When the Ir(Ge) defect in ordered GeSe₀.₂₅S₀.₇₅ [P1̄] (ordered alloy, 2i site coordinated by 2 S and 1 Se, mean distance 2.48 Å) is calculated with r²SCAN+rVV10 (remark: the spin is unsure), the Ir local moment for q = -2 (PAW sphere) is 0.21 Bohr magnetons. When a free-standing (010) film of 6 cation layers cut from polar orthorhombic (Pca21) HfO2 (polar axis c, at +3% biaxial strain, bare) is calculated with r²SCAN+rVV10 (remark: not checked against measurements; it may have no barrier to the lower form; only metastable), the ΔE above the lowest-energy configuration found for the same film is 70 meV per cation. When an ordered monolayer of the carboxylic acid C11H5F17O2 (R-COOH → RCOO* + H*, R = 1H,1H,2H,2H-perfluorodecyl, H* on a surface anion) on bare tetragonal SrTiO3(001), TiO2-ended (molecular coverage 2.2 nm⁻², 2 per periodic cell) is calculated with BEEF-vdW on rev-vdW-DF2 geometries (remark: this kind of calculation missed its lab check; such changes were mostly too negative), the vacuum level shift ΔE_vac on coating, excluding band bending is -0.21 eV. When a Cl atom (in a molecule with no bond to the surface; bonded to Cl; accepting an H bond from N) of intact adsorbed Cl2 on NH₂- and NH-covered beta-phase Si₃N₄(0001) (6.0 and 6.0 per nm², respectively) (θ = 0.67 nm⁻²) is calculated with HSE06 ΔSCF on r²SCAN+rVV10 geometries (remark: not checked against measurements; less sure, as electrons probably drifted into a level that the hole pulls down; a charge-transfer final state, so the main line may lie higher), the Cl 2p3/2 binding energy shift relative to Cl bonded to Cl in gas-phase Cl₂ is -4.12 eV. We ran r²SCAN+rVV10 on m-phase ZrO₂ (P21/c) containing calcium at 6.25% and tantalum at 12.5% of all cations (σ = 0, single SQS configuration, Zr₂₆Ta₄Ca₂O₆₄) (remark: not checked against measurements) and found that its VRH bulk modulus is 167 GPa and its GH is 92 GPa. We ran DFT-r2SCAN on near-interface trivalent germanium (two Ge back bonds, one O back bond), SiO₂ on Ge(001) (0.6 Å into the Ge from interface 1, total charge 0, reaction: Ge• + HF → Ge-F + H) (remark: one path at one site in one model; not checked against measurements) and found that its reaction energy at infinite separation of reactants and products is 0.96 eV. We ran r²SCAN-D4//ωB97X-D3(BJ) on gaseous Ni(CH3C(O)O)Cp (remark: the singlet is spin-contaminated, so the true gap may be twice this) and found that its singlet–triplet splitting E(S) − E(T) is 12.8 kJ mol⁻¹. When an O atom (bonded to 2 Ga and 1 Zn; 3.27 Å from the defect) at an O vacancy (charge 0; the missing O was bonded to 2 Ga and 1 Zn; nearest metals Ga at 1.6 Å, Zn at 1.8 Å, Ga at 2.3 Å, Ga at 2.5 Å and Zn at 3.4 Å) in Ga-Zn-O in the amorphous phase (Ga:Zn at. ratio 2:1) is calculated with DFT-r2SCAN (remark: not checked against measurements; a learned potential made the glass; with the core hole its sign may differ), the initial-state O 1s core-level binding energy shift relative to the O average in the defect-free film is -0.27 eV and the ΔEB(O 1s, initial state) with respect to the same site in the defect-free cell is -0.34 eV.